Simulation summary

a free-standing (110) film of 4 cation layers cut from rutile (P42/mnm) GeO2, 2×1 cell, with 1 × (O replaced by 2 F) on each face per 36 Å² cell by r2SCAN+rVV10 (remark: not checked against measurements) => layer-averaged cation Bader charge (cation layer 1 from the surface, mean of top and bottom) 2.57 e, layer-averaged cation Bader charge (cation layer 2 from the surface, mean of top and bottom) 2.59 e
gas-phase ion-pair formation e⁻ + GaMe2(NMe2) → GaMe2⁻ + NMe2⁺ (rearranged) + e⁻ by CCSD(T)//ωB97X-D3(BJ) (remark: not checked against measurements) => E_th (thermochemical, 0 K) 8.26 eV